DFT results

TiCoNi2 (space group P4/mmm, #123) / DFT (r2SCAN) / heat of formation: -0.36 eV atom⁻¹
Ag2MgSiSeTe3 (space group Cm) / DFT-PBEsol / heat of formation: -0.27 eV atom⁻¹